Simulation summary

Formula & Symmetry & Method & Result \\
\hline
K5BrO6 & C2/m, no. 12 & DFT (r2SCAN) & density of states effective mass for electrons 0.65 m0; Nc at room temperature 1.3e+19 per cm³; energy distance from the lowest conduction band to the next 3.37 eV; hole effective mass 12 m0; valence-band density-of-states effective mass 21 m0; 300 K effective density of valence-band states NV 2.5e+21 per cm³ \\
NiScTeO6 & P42nm & r2SCAN+U & density of states effective mass for electrons 15 m0; Nc at room temperature 1.5e+21 per cm³; gap to the next-higher conduction band in the same spin channel 0.00 eV; hole effective mass 1.9 m0; valence-band density-of-states effective mass 1.9 m0; 300 K effective density of valence-band states NV 6.5e+19 per cm³ \\
Li4Sm3YSe8 & R-3m, no. 166 & DFT (r2SCAN) & density of states effective mass for electrons 0.80 m0; Nc at room temperature 1.8e+19 per cm³; energy distance from the lowest conduction band to the next 0.02 eV; hole effective mass 0.76 m0; valence-band density-of-states effective mass 1.8 m0; 300 K effective density of valence-band states NV 6e+19 per cm³ \\
KW3Cl9 & P-31m, no. 162 & r2SCAN+U & density of states effective mass for electrons 10 m0; Nc at room temperature 8.3e+20 per cm³; gap to the next-higher conduction band in the same spin channel 0.29 eV; hole effective mass 6.3 m0; valence-band density-of-states effective mass 4.2 m0; 300 K effective density of valence-band states NV 2.1e+20 per cm³ \\
T′-phase Sm2CuO4 & - & DFT (r2SCAN) & density of states effective mass for electrons 2.5 m0; Nc at room temperature 9.7e+19 per cm³; gap to the next-higher conduction band in the same spin channel 4.48 eV; hole effective mass 0.50 m0; valence-band density-of-states effective mass 2.7 m0; 300 K effective density of valence-band states NV 1.1e+20 per cm³ \\
Na2InPuBr6 & R3, no. 146 & r2SCAN+rVV10 & density of states effective mass for electrons 17 m0; Nc at room temperature 1.7e+21 per cm³; gap to the next-higher conduction band in the same spin channel 0.01 eV; energy offset to the CBM of the other spin channel 1.69 eV; valence-band density-of-states effective mass 20 m0; 300 K effective density of valence-band states NV 2.2e+21 per cm³ \\
NaBiWO4(SeO4) & I-4, no. 82 & DFT (r2SCAN) & density of states effective mass for electrons 6.5 m0; Nc at room temperature 4.1e+20 per cm³; energy distance from the lowest conduction band to the next 0.50 eV; hole effective mass 1.9 m0; valence-band density-of-states effective mass 4.5 m0; 300 K effective density of valence-band states NV 2.4e+20 per cm³ \\
C18H14ClN3O3 & P-1, no. 2 & r2SCAN+rVV10 & density of states effective mass for electrons 6.1 m0; Nc at room temperature 3.7e+20 per cm³; energy distance from the lowest conduction band to the next 0.15 eV; hole effective mass 17 m0; valence-band density-of-states effective mass 9.3 m0; 300 K effective density of valence-band states NV 7.1e+20 per cm³ \\
AgFeSi2O6 & C2/c, no. 15 & r2SCAN+U & density of states effective mass for electrons 21 m0; Nc at room temperature 2.4e+21 per cm³; gap to the next-higher conduction band in the same spin channel 0.00 eV; hole effective mass 7.9 m0; valence-band density-of-states effective mass 12 m0; 300 K effective density of valence-band states NV 1.1e+21 per cm³ \\
Tl2Pb2US6 & C2/m, no. 12 & r2SCAN+rVV10 & density of states effective mass for electrons 34 m0; Nc at room temperature 5e+21 per cm³; energy distance from the lowest conduction band to the next 0.26 eV; hole effective mass 1.6 m0; valence-band density-of-states effective mass 6.7 m0; 300 K effective density of valence-band states NV 4.4e+20 per cm³ \\
Zr2ON2 & C2, no. 5 & DFT (r2SCAN) & density of states effective mass for electrons 4.0 m0; Nc at room temperature 2e+20 per cm³; energy distance from the lowest conduction band to the next 0.05 eV; hole effective mass 2.8 m0; valence-band density-of-states effective mass 7.0 m0; 300 K effective density of valence-band states NV 4.6e+20 per cm³ \\
Cu4ZnFeGe2S8 & Amm2 & DFT (r2SCAN) & density of states effective mass for electrons 8.6 m0; Nc at room temperature 6.3e+20 per cm³; gap to the next-higher conduction band in the same spin channel 0.00 eV; hole effective mass 1.5 m0; valence-band density-of-states effective mass 2.2 m0; 300 K effective density of valence-band states NV 8e+19 per cm³ \\
Li5Ni3Sn2O10 & P-1 & r2SCAN+U & density of states effective mass for electrons 3.5 m0; Nc at room temperature 1.6e+20 per cm³; gap to the next-higher conduction band in the same spin channel 3.63 eV; energy offset to the CBM of the other spin channel 2.18 eV; hole effective mass 3.0 m0; valence-band density-of-states effective mass 3.9 m0 \\
Sr3Mn2HfO9 & P-3m1, no. 164 & r2SCAN+U & density of states effective mass for electrons 5.3 m0; Nc at room temperature 3.1e+20 per cm³; gap to the next-higher conduction band in the same spin channel 0.00 eV; hole effective mass 2.1 m0; valence-band density-of-states effective mass 3.5 m0; 300 K effective density of valence-band states NV 1.6e+20 per cm³ \\
SmFe3(BO3)4 & R32, no. 155 & r2SCAN+U & density of states effective mass for electrons 21 m0; Nc at room temperature 2.3e+21 per cm³; gap to the next-higher conduction band in the same spin channel 0.00 eV; hole effective mass 3.4 m0; valence-band density-of-states effective mass 3.4 m0; 300 K effective density of valence-band states NV 1.6e+20 per cm³ \\
CaCrO4 & I4_1/a, no. 88 & DFT (r2SCAN) & density of states effective mass for electrons 2.6 m0; Nc at room temperature 1e+20 per cm³; energy distance from the lowest conduction band to the next 0.17 eV; hole effective mass 4.4 m0; valence-band density-of-states effective mass 9.5 m0; 300 K effective density of valence-band states NV 7.3e+20 per cm³ \\